DFT results

Q: What does GGA-PBEsol give for a slab cut parallel to the (100) plane of ZnAgHf (ca. 8 Å thick, in the ordered crystal's own setting, outermost Ag sites occupied by Pd)?
A: The avg. NN distance r_NN is 2.640 angstrom, the thickness between the outermost atoms is 6.576 angstrom and the nearest-neighbor distance between a substituted site and the rest of the film is 2.504 angstrom.

Q: What does r²SCAN give for NbY4N5(110) in I4 (slab thickness = 10.6 Å)?
A: The avg. NN distance r_NN is 2.224 angstrom, the height difference between the highest and lowest nuclei in the film is 9.359 angstrom and the smallest interatomic separation is 1.973 angstrom.

Task: estimate the r²SCAN result for the (10-10) surface of HfV2B6 in P6/mmm (13.7 Å film).
Answer: avg. NN distance r_NN 1.928 angstrom, height difference between the highest and lowest nuclei in the film 12.23 angstrom and smallest interatomic separation 1.696 angstrom

Task: estimate the r²SCAN result for SnInCu(100) in P4/nmm (slab thickness = 11.2 Å).
Answer: avg. NN distance r_NN 2.699 angstrom, height difference between the highest and lowest nuclei in the film 9.303 angstrom and smallest interatomic separation 2.604 angstrom

Q: What does r²SCAN give for ZnIrLa(11-20) in P-6m2 (slab thickness = 4.3 Å)?
A: The avg. NN distance r_NN is 2.620 angstrom, the height difference between the highest and lowest nuclei in the film is 3.263 angstrom and the smallest interatomic separation is 2.486 angstrom.

Q: What does r²SCAN give for CuIr4(101) in I4/m (slab thickness = 12.8 Å)?
A: The avg. NN distance r_NN is 2.590 angstrom, the height difference between the highest and lowest nuclei in the film is 11.83 angstrom and the smallest interatomic separation is 2.489 angstrom.

Q: What does r²SCAN give for AuSrAs(11-20) in P63/mmc (slab thickness = 4.5 Å)?
A: The avg. NN distance r_NN is 2.689 angstrom, the height difference between the highest and lowest nuclei in the film is 2.414 angstrom and the smallest interatomic separation is 2.516 angstrom.

Task: estimate the HSE result for Zn3Mg2S4Se(100) in I-4m2 (slab thickness = 3.9 Å).
Answer: avg. NN distance r_NN 2.300 angstrom, height difference between the highest and lowest nuclei in the film 2.759 angstrom and smallest interatomic separation 2.249 angstrom

Q: What does rev-vdW-DF2 give for a freestanding sheet of WSTe in P63mc (2 layers thick)?
A: The avg. NN distance r_NN is 2.534 angstrom, the thickness between the outermost atoms is 10.04 angstrom and the average spacing between adjacent layers is 6.632 angstrom.

Q: What does r²SCAN give for InHgCuTe3(010) in Cm (slab thickness = 4.4 Å)?
A: The avg. NN distance r_NN is 2.605 angstrom, the height difference between the highest and lowest nuclei in the film is 2.964 angstrom and the smallest interatomic separation is 2.514 angstrom.

Q: What does HSE give for AuRbC2(110) in P4/mmm (slab thickness = 15.8 Å)?
A: The avg. NN distance r_NN is 1.925 angstrom, the height difference between the highest and lowest nuclei in the film is 12.87 angstrom and the smallest interatomic separation is 1.235 angstrom.

Task: estimate the HSE result for Al2GeTe(110) in I-42d (slab thickness = 6.3 Å).
Answer: avg. NN distance r_NN 2.521 angstrom, height difference between the highest and lowest nuclei in the film 5.259 angstrom and smallest interatomic separation 2.441 angstrom